* fluorinated monoclinic HfO2(-111) surface (18.3 F/nm²), Sn atom (bonded to 4 N) of intact adsorbed Sn(NMe2)4, coverage 0.76 per nm²: HSE06 ΔSCF on r2SCAN+rVV10 geometries (remark: not checked against measurements; the surface is metastable, as it has a lower form; a bond of the surface opens) Sn 3d5/2 CLS relative to Sn with 4 N neighbors in gaseous Sn(N(CH3)2)4 2.75 eV